Computed values

crystal & system & theory & Eckart tunneling factor at the highest transition state (100 °C) & Eckart tunneling factor at the highest transition state (200 °C) & Eckart tunneling factor at the highest transition state (300 °C) & Eckart tunneling factor at the highest transition state (400 °C) \\
\hline
gas-phase oxidative addition Ir(C₂H₄)(acac) + CH₃OH → IrH(C₂H₄)(CH₃O)(acac) & acac: acetylacetonate & ωB97M-V//ωB97X-D3(BJ) & 1 & 1 & 1 & 1 \\